{"compound": "trigonal EuIn₂", "space_group": "P3̄m1", "method": "GGA-PBE", "maximum on-site magnetic moment [μ_B]": 6.89, "saturation magnetic polarisation J_s [T]": 0.99, "abs(P(E_F)) [%]": 20, "ferromagnetic stabilization energy relative to the lowest competing magnetic order [meV per magnetic atom]": 13}
{"compound": "rhombohedral Fe₃NiSi₄", "space_group": "R3", "method": "r²SCAN", "modulus of elasticity in shear [GPa]": 136.7, "modulus of elasticity [GPa]": 341}
{"compound": "cubic InTaF₆", "space_group": "Fm3̄m", "method": "GGA-PBE", "enthalpy of formation [eV/atom]": -2.94}
{"compound": "Hf11Ge5O32", "space_group": "P-4", "method": "r²SCAN", "volume per atom [Å3/atom]": 10.7}
{"compound": "tetragonal VNi₃Be₄", "space_group": "P4/mmm", "method": "r²SCAN", "maximum on-site magnetic moment [μ_B]": 1.46, "saturation magnetic polarisation J_s [T]": 0.43, "abs(P(E_F)) [%]": 22, "ferromagnetic stabilization energy relative to the lowest competing magnetic order [meV per magnetic atom]": 4.2}
{"compound": "tetragonal BaLa₂S₄", "space_group": "I4̄2d", "method": "HSE", "calculated minimum direct energy gap [eV]": 3.06}
{"compound": "AgMnF3", "space_group": "Pnma", "method": "r2SCAN+U", "volume per atom [Å3/atom]": 13.5}
{"compound": "tetragonal LuY₂O₄I", "space_group": "P4/mmm", "method": "HSE", "calculated minimum direct energy gap [eV]": 2.87, "mass density [g/cm3]": 6.34, "E_compound − E_competing phases [meV per atom]": 162}
{"compound": "K2SrTa2O7", "space_group": "I4/mmm", "method": "r²SCAN", "enthalpy of formation [eV/atom]": -3.01}
{"compound": "tetragonal Rb₂NaMnF₆", "space_group": "I4/mmm", "method": "r2SCAN+U+rVV10", "remark": "the magnetic order is undecided", "magnetic moment per atom [μ_B/atom]": 0.40}
{"compound": "rhombohedral Y₂Fe₃Pt", "space_group": "R3̄m", "method": "GGA-PBE", "enthalpy of formation [eV/atom]": -0.40}
{"compound": "trigonal Th₂N₂S", "space_group": "P3̄m1", "method": "r²SCAN", "calculated minimum direct energy gap [eV]": 2.02}
{"compound": "FeNbBr6", "space_group": "P1", "method": "r2SCAN+U", "calculated band gap E_g [eV]": 0.51}
{"compound": "monoclinic RbCrCl₃", "space_group": "C2/m", "method": "r2SCAN+U+rVV10", "volume per atom [Å3/atom]": 25.9}
{"compound": "orthorhombic Tl₂Cu₅O₈", "space_group": "Immm", "method": "r²SCAN", "mass density [g/cm3]": 6.70, "E_compound − E_competing phases [meV per atom]": 122, "cohesive energy [eV/atom]": 3.73}
{"compound": "tetragonal InSn₂Br₅", "space_group": "I4/mcm", "method": "HSEsol", "calculated band gap E_g [eV]": 2.75}
{"compound": "cubic Ce₃In", "space_group": "Pm3̄m", "method": "r²SCAN", "magnetic moment per atom [μ_B/atom]": 1.19}
{"compound": "orthorhombic tungsten dichloride dioxide", "space_group": "Pmc2₁", "method": "r2SCAN+D4", "magnetic moment per atom [μ_B/atom]": 0.00}
{"compound": "tetragonal MgCdSiS₄", "space_group": "I4̄", "method": "HSE", "calculated band gap E_g [eV]": 3.62}
{"compound": "monoclinic SnNbS₃", "space_group": "P2₁/c", "method": "r²SCAN", "enthalpy of formation [eV/atom]": -0.87}
{"compound": "monoclinic NbS₂Cl₂", "space_group": "C2/m", "method": "HSE", "calculated band gap E_g [eV]": 2.43, "experiment": "band gap = 1.89 eV (single crystal, 298 K, indirect, optical absorption)"}
{"compound": "rhombohedral PbMgF₆", "space_group": "R3", "method": "r2SCAN+rVV10", "modulus of elasticity in shear [GPa]": 10, "modulus of elasticity [GPa]": 27}
{"compound": "trigonal cesium hexafluorozirconate", "space_group": "P3̄m1", "method": "GGA-PBEsol", "mass density [g/cm3]": 4.48}
{"compound": "tetragonal Sr₂FeRhO₆", "space_group": "P4/mmm", "system": "double counting: fixed, kelvin: 600", "method": "PBEsol+DMFT at 600 K with a fixed double counting, paramagnetic", "DMFT spectral gap in the paramagnetic state [eV]": 0.0, "largest persistent on-site moment along one axis in the paramagnetic DMFT solution [μ_B]": 3.2, "maximum instantaneous local moment along a single axis (DMFT) [μ_B]": 3.44}